Computed values

## Au₃In₄Sn [P4mm]
PBE+D3(BJ) results
formation energy per atom: -0.09 eV per atom

## TiZr₂NbSi₄ [Pmm2]
PBEsol results
volume per atom: 16.2 Å3/atom